r²SCAN ΔSCF on r²SCAN+rVV10 geometries run on α-cristobalite SiO₂(101) surface with 4.9 Si-CH₃ groups per nm², C atom (in C4H12N2Sn, which has no bond to the surface; bonded to 3 H and N; one of 4 alike) of reacted Sn(NMe2)4 (split into C7H21N3Sn (with CH3 from the slab, with no bond to the surface) and C2H6N (on Si)), surface coverage 0.61 nm⁻² (remark: not checked against measurements; other products may be lower) finished: ΔEB(C 1s) vs. gas-phase Sn[N(CH3)2]4 (C bonded to 3 H and N) = -0.95 eV, initial-state shift ΔE_init(C 1s) relative to C bonded to 3 H and N in a free Sn(NMe2)4 molecule = -0.34 eV, final-state (screening) part of the C 1s shift (relative to C bonded to 3 H and N in gaseous Sn(NMe2)4) = -0.61 eV